## ordered ZnSe0.5S0.5 (I-42d)
DFT (r2SCAN) results
atomic volume: 21.1 Å3/atom

## orthorhombic CuSrO2
r2SCAN+U+rVV10 results
ρ: 5.40 g/cm^3
formation energy with respect to competing phases: -1 meV atom⁻¹
lab value: density = 5.32 g/cm³ (single crystal, X-ray density)

## Zr5N7 (C2/m)
DFT (r2SCAN) results
shear modulus: 108 GPa
Young's modulus (Y): 280 GPa

## Ni2Zr4N (Fd-3m)
DFT (r2SCAN) results
ρ: 7.29 g/cm^3
formation energy with respect to competing phases: 37 meV atom⁻¹
E_coh: 6.11 eV/atom
total density of states (TDOS) at E_F: 0.63 per eV per atom